{"formula": "monoclinic PtS4V", "sg": "No. 12", "case": "two-dimensional structure, 2-layer-thick film", "xc": "DFT-LDA", "net magnetic moment μ [μB per atom]": 0.13}
{"formula": "Co2Pt", "case": "(110)-oriented film, approx. thickness: 7 Å, orientation: {100} (parent cubic basis), substitution: Ni for outermost Co", "xc": "BEEF-vdW", "D(E) averaged from about 0.2 eV below to about 0.2 eV above EF [states/eV per atom]": 1.402, "DOS spin polarization near EF [%]": -62.38, "largest on-site spin moment [μB]": 1.872}
{"formula": "Ba3Zn3Ga", "sg": "P-1", "case": "Zr substituting for Ba (7-fold site), 1 in 12", "xc": "v2-sregTM", "D(E) averaged from about 0.4 eV below to about 0.4 eV above EF [states/eV per atom]": 0.817}
{"formula": "SrCuNiF6", "sg": "C2", "case": "(100) surface, 5.4 Å film", "xc": "r²SCAN", "ionization potential [eV]": 6.82}
{"formula": "triclinic BrCl3MoO", "sg": "No. 1", "xc": "r2SCAN+rVV10", "mixing energy relative to MoOBr4 and MoOCl4 in the I4 structure [meV/atom]": 1.633}
{"formula": "orthorhombic CoGa5LaNi", "sg": "No. 44", "xc": "GGA-PBEsol", "longitudinal acoustic velocity (polycrystalline average) [km s⁻¹]": 4.746, "isotropic aggregate VS [km s⁻¹]": 2.633, "θD^el [K]": 343.1}
{"formula": "trigonal F6MoNa2", "sg": "No. 162", "case": "neutral Na self-interstitial, 27 atoms per supercell", "xc": "MVS", "total magnetic moment per cell [μB]": 6.997, "largest on-site spin moment [μB]": 2.044}
{"formula": "hexagonal FeSc6Se2", "sg": "No. 189", "xc": "PET-OMat-S (machine-learned potential)", "cell volume per atom [Å3/atom]": 19.8}